Calculated properties

compound	space group	method	mixing enthalpy with respect to R-3m PtAuAg2 and R-3m PtAuMg2 [meV per atom]
Pt4Au4MgAg7	R3m	DFT (r2SCAN)	-18.66